First-principles data

When one-OH-one-H-per-dimer Ge(100)-(2×1) with all OH on the same side of the row, after 1.6 nm⁻² of the OH is displaced by F (A = 1.28 nm² per surface cell) is calculated with r²SCAN+rVV10 (remark: this method missed its lab check on level shifts), the energy of the highest occupied electronic state in the slab's upper half, with the vacuum level at zero is -5.56 eV and the CBM of the slab's upper half vs. vacuum is -4.18 eV.